PBEsol predicts that Si: silicon with 2 Pt and 2 H added, in charge state −2, structure 05c96a has a net change in energy since the start of -0.37 eV.